| Crystal | Space group | Theory | Density [g/cm³] | Energy above competing phases [meV/atom] | Cohesive energy [eV/atom] |
|---|---|---|---|---|---|
| HfGa2O5 | Cmcm | r²SCAN | 6.91 | 89 | 5.92 |